* bromine-modified In2O3(111) (bixbyite, bare starting surface, 3.4 substitutions/nm², each replacing one O with 2 Br), 1.78 nm² cell: HSE06//r2SCAN+rVV10 (remark: a rebuilt layer, which a real surface needn't reach) E_VBM − E_vac for the upper half of the slab -8.07 eV, vacuum-referenced CBM projected on the upper half of the slab -4.49 eV
* surface obtained from bare a-InGaZnO4 by exchanging 1.7 O per nm² for 2 Cl apiece, 1.16 nm² cell: HSE06//r2SCAN+rVV10 (remark: one patch of a glass that a learned potential made) E_VBM − E_vac for the upper half of the slab -8.26 eV, vacuum-referenced CBM projected on the upper half of the slab -5.42 eV
* bare α-Al2O3(0001), 1.37 nm² cell: r2SCAN+rVV10 E_VBM − E_vac for the upper half of the slab -6.65 eV, vacuum-referenced CBM projected on the upper half of the slab -1.29 eV
* (100)-(2×1) Si0.5Ge0.5 with a single H on each dimer atom, after trading 1.6 H per nm² for I, 1.23 nm² cell: HSE06//r2SCAN+rVV10 (remark: one random arrangement of the alloy; r2SCAN+rVV10 missed its lab check on level shifts) E_VBM − E_vac for the upper half of the slab -5.78 eV, vacuum-referenced CBM projected on the upper half of the slab -3.96 eV